Simulation summary

| formula | space group | system | theory | computed bandgap [eV] |
|---|---|---|---|---|
| GaInV₁₀ | C2/m, No. 12 | -1% biaxial strain in the (100) plane | GGA-PBEsol | 0.00 |
| Au₄Ag₄Se₃S | Cm, No. 8 | - | HSE06 hybrid DFT | 1.57 |
| LiCsI₂ | P4/nmm, No. 129 | -3% uniaxial strain along [001] | GW (G0W0 from r²SCAN) | 5.84 |
| TaCu₃S₂Te₂ | Cmm2, No. 35 | - | DD-RSH-CAM | 2.12 |